Calculated properties

According to DFT-LDA, ordered HgS0.25Se0.75 (Cm, No. 8) has a lowest Γ-point phonon frequency excluding acoustic modes (imaginary reported as negative) of 19.09 1/cm. At the DFT-LDA level, Si2CGe (I-42d, No. 122) (+1% equibiaxial strain in (001)) shows a lowest Γ-point phonon frequency excluding acoustic modes (imaginary reported as negative) of 155.4 1/cm. At the GGA-PBE level, zinc-blende Si0.5Sn0.5 (uniaxial strain ε = -1% along [111]) shows a lowest Γ-point phonon frequency excluding acoustic modes (imaginary reported as negative) of 335.2 1/cm. According to BLYP, BaSrBiCl (P4/mmm, No. 123) has a lowest Γ-point phonon frequency excluding acoustic modes (imaginary reported as negative) of 12.16 1/cm. At the r2SCAN+D3(BJ) level, SiBr3 (hexabromodisilane) (C2/m, No. 12) (under +2.25% shear between [100] and [010]) shows a lowest Γ-point phonon frequency excluding acoustic modes (imaginary reported as negative) of 21.20 1/cm. At the SevenNet-0 (machine-learned potential) level, W3PtSi5 (Imm2, No. 44) shows a lowest Γ-point phonon frequency excluding acoustic modes (imaginary reported as negative) of 67.73 1/cm. At the r²SCAN level, ordered Sn0.25Si0.5Ge0.25O2 (C2, No. 5) (uniaxial strain ε = +3.6% along [010]) shows a lowest Γ-point phonon frequency excluding acoustic modes (imaginary reported as negative) of 65.52 1/cm. According to PET-OMat-S (machine-learned potential), InAuSb2 (P3m1) (on the lattice of InGaSb2) has a lowest Γ-point phonon frequency excluding acoustic modes (imaginary reported as negative) of 18.66 1/cm. At the GGA-PBE level, YScInN3 (P3m1) (+3.6% shear strain between [11-20] and [0001]) shows a lowest Γ-point phonon frequency excluding acoustic modes (imaginary reported as negative) of 89.64 1/cm. At the PET-OMat-S (machine-learned potential) level, In3BAs4 (Pm, No. 6) shows a lowest Γ-point phonon frequency excluding acoustic modes (imaginary reported as negative) of 29.88 1/cm. At the r²SCAN level, ordered Ga0.5Al0.5P (P3m1, No. 156) (-3% strain along the [11-20] axis, no transverse cell relaxation) shows a lowest Γ-point phonon frequency excluding acoustic modes (imaginary reported as negative) of 93.29 1/cm, an average electronic part of the relative permittivity of 8.280 and a direction-averaged n(0) of 2.877. At the MACE-MPA-0 (machine-learned potential) level, BaPb2Zr3O9 (Amm2, No. 38) shows a lowest Γ-point phonon frequency excluding acoustic modes (imaginary reported as negative) of -35.67 1/cm. According to rSCAN, wurtzite silicon carbide (+1.5% biaxial strain in (0001), no Poisson relaxation) has a lowest Γ-point phonon frequency excluding acoustic modes (imaginary reported as negative) of 271.3 1/cm. According to PET-OMat-S (machine-learned potential), MoRuPt4Si6 (Pm) has a lowest Γ-point phonon frequency excluding acoustic modes (imaginary reported as negative) of 44.07 1/cm. At the GGA-PBEsol level, SiO2 (silica) (P6222, No. 180) (+1.5% equibiaxial strain in (0001)) shows a lowest Γ-point phonon frequency excluding acoustic modes (imaginary reported as negative) of -35.65 1/cm. According to rev-vdW-DF2, AlPS4 (aluminum thiophosphate) (P-42c, No. 112) has a lowest Γ-point phonon frequency excluding acoustic modes (imaginary reported as negative) of 67.92 1/cm. At the GGA-PBEsol level, ordered Ga0.75Al0.25P (Amm2, No. 38) (-1.5% equibiaxial strain in (001)) shows a lowest Γ-point phonon frequency excluding acoustic modes (imaginary reported as negative) of 71.31 1/cm, an average electronic part of the relative permittivity of 9.975 and a direction-averaged n(0) of 3.158. According to SevenNet-0 (machine-learned potential), ordered Ba0.5Sr0.5HfO3 (Fm-3m, No. 225) has a lowest Γ-point phonon frequency excluding acoustic modes (imaginary reported as negative) of -104.6 1/cm. According to PBE+D3(BJ), Ga3NAs2 (I-4m2, No. 119) has a lowest Γ-point phonon frequency excluding acoustic modes (imaginary reported as negative) of 62.17 1/cm. At the GGA-PBE level, WO3 (P4/nmm) (-1.5% biaxial strain in the (110) plane) shows a lowest Γ-point phonon frequency excluding acoustic modes (imaginary reported as negative) of -219.2 1/cm. At the GGA-PBE level, InBN2 (P3m1) shows a lowest Γ-point phonon frequency excluding acoustic modes (imaginary reported as negative) of 137.2 1/cm. According to PET-OMat-S (machine-learned potential), α-Sn (Fd-3m) (+1.5% biaxial strain in the (001) plane, other dimensions held) has a lowest Γ-point phonon frequency excluding acoustic modes (imaginary reported as negative) of 170.3 1/cm. At the PW91 level, MgSc2Al (Fm-3m, No. 225) shows a lowest Γ-point phonon frequency excluding acoustic modes (imaginary reported as negative) of 206.8 1/cm. According to SevenNet-l3i5 (machine-learned potential), ordered Sn0.25Ge0.125Si0.625 (P3m1, No. 156) has a lowest Γ-point phonon frequency excluding acoustic modes (imaginary reported as negative) of 29.49 1/cm.